Within rev-vdW-DF2, ZrTiSnS6 [R3] (+1% biaxial strain in the (0001) plane) is found to have an energy relative to the unstrained cell of 1.748 meV/atom and a mean in-plane stress, positive in tension of 1.412 GPa.
Within r²SCAN, Pb$_3$Cd$_2$S$_2$Te$_3$ [Cm, monoclinic] (remark: doubtful: it includes the strain energy of another functional's geometry) is found to have a formation energy of -0.50 eV per atom.
Within r²SCAN, Pb3SeTe2 [Cmmm] (at 8 GPa) is found to have a density of states within about 0.2 eV of the Fermi level of 0.488 states/eV per atom.
C$_8$H$_{14}$O$_6$S$_2$ [P$\bar{1}$, triclinic] was studied in r²SCAN+D3(BJ)-ATM, where its formation energy equals -0.52 eV per atom.